Q: What does HSE06 hybrid DFT give for ZnBe3Se4 in P-43m?
A: The calculated VBM–CBM gap is 3.56 eV.

Q: What does HSE06 hybrid DFT give for trigonal Cl2 O2 Pt1 Se2 Tm2 in P-3m1 (remark: 4f levels left out)?
A: The calculated VBM–CBM gap is 2.01 eV.

Task: estimate the r2SCAN+rVV10 result for monoclinic Br2 Cr1 O1 in C2/m.
Answer: calculated VBM–CBM gap 0.53 eV

Task: estimate the r2SCAN meta-GGA result for L12 TaCo3.
Answer: calculated VBM–CBM gap 0.00 eV

Task: estimate the HSE06 hybrid DFT result for tetragonal Ba1 Be1 Ge1 O4 in I-4.
Answer: calculated VBM–CBM gap 5.93 eV

Q: What does r2SCAN+rVV10 give for HgAl2Te4 in I-4?
A: The calculated VBM–CBM gap is 1.52 eV.

Task: estimate the HSE06 hybrid DFT result for Mg2NF in I41/amd.
Answer: calculated VBM–CBM gap 3.61 eV

Q: What does HSE06 hybrid DFT give for monoclinic disilver oxalate in P2_1/c?
A: The calculated VBM–CBM gap is 3.99 eV.